HSE06 hybrid DFT run on tetragonal Zn2InAl3Se8 (space group P-4, no. 81) finished: calculated minimum direct band gap = 2.88 eV, calculated band gap including spin-orbit coupling = 2.74 eV
r2SCAN+rVV10 run on monoclinic TiSn3O8 (space group P2/c, no. 13) finished: shear modulus μ = 95 GPa, E-modulus = 248 GPa
HSE06+D3 run on monoclinic AuIn11Si12Se36 (space group C2, no. 5) finished: magnetic moment per atom = 0.00 μ_B/atom
a learned potential, on slabs that it relaxed and DFT didn't run on cubic GdVO4 (space group Ia-3d, no. 230) finished: average surface energy of the equilibrium crystal shape from slabs relaxed with a machine-learned potential rather than DFT = 1.08 J/m2, area fraction of the dominant facet family in the Wulff shape (MLIP-relaxed slabs, no DFT relaxation) = 63 %, flatness of the Wulff construction from slabs optimized with a machine-learned interatomic potential and not with DFT = 1, elongation of the equilibrium crystal shape from slabs relaxed with a machine-learned potential rather than DFT = 1, equilibrium morphology sphericity (slabs optimised by ML potential, not by DFT) = 0.95
r2SCAN meta-GGA run on rhombohedral Mg2PtCu3(11-23) surface (space group R-3m, no. 166) finished: surface energy γ = 1.49 J/m2
HSE06 hybrid DFT run on sapphire (Al2O3) finished: magnetic moment per atom = 0.00 μ_B/atom
r2SCAN meta-GGA run on NbFeAl (space group Imma) finished: shear modulus μ = 108 GPa, E-modulus = 265 GPa
the study of adsorption in BEEF-vdW (on RPBE's structures) run on HfTi2CN2 (space group C2/m), (51-1) surface finished: standard deviation of the hydrogen adsorption energy over the BEEF-vdW ensemble = 0.24 eV